AlNS2Cl4 (No. 62) | r2SCAN+rVV10 | electric field gradient V_zz at Al 0.44 ×10²¹ V/m² | asymmetry parameter of the electric field gradient at Al 0.40 | absolute value of the nuclear quadrupole coupling constant of aluminum 1.55 MHz | maximum aluminum nuclear quadrupole resonance (NQR) frequency 0.451 MHz | electric field gradient V_zz at N -0.32 ×10²¹ V/m² | asymmetry parameter of the electric field gradient at N 0.58
YRu2 (No. 227) | r2SCAN with spin–orbit coupling | magnetic polarization J (spin only) 0.09 T
Y3Pt4Ge2 (No. 12) | r2SCAN | Y 4d contribution to N(E_F) in states per eV per Y atom 0.49 | Pt 5d contribution to N(E_F) in states per eV per Pt atom 0.22 | Ge 4s contribution to N(E_F) in states per eV per Ge atom 0.037 | Ge 4p contribution to N(E_F) in states per eV per Ge atom 0.43
Hf4Rh3Cu (I4/mmm) | r2SCAN | width of the energy range where the principal components of Re ε differ in sign 0.00 eV | interband ε_2 averaged over 800–2500 nm 45